HfTaAlC in P-6m2, no. 187 / DFT-r2SCAN (remark: doubtful) / energy relative to the P-3m1 order with 0% unlike pairs: -25.81 meV/atom